Computed values

B3LYP-D4/C-PCM with no outer waters gives [Ni(C7H3NO4)(H2O)3] dissolved in water (octahedral, triplet, ligand bound by 2 carboxyl O and 1 ring N; ligand, in any protonation state: dipicolinate) a distance from the Ni center to the ligand's coordinated ring nitrogen of 1.974 Å, a Ni–O(carboxyl) bond length of 2.118 Å, a shortest Ni–OH2 bond length of 2.084 Å and a longest Ni–OH2 bond length of 2.124 Å.